DFT results

Crystal & Symmetry & System & Theory & Closest palladium–silicon distance, charge state +1 [Å] & Pd displacement from the ideal lattice site, charge state +1 [Å] \\
\hline
zinc-blende GeSi & F-43m & Pd on Ge's site & r²SCAN & 2.36 & 0.06 \\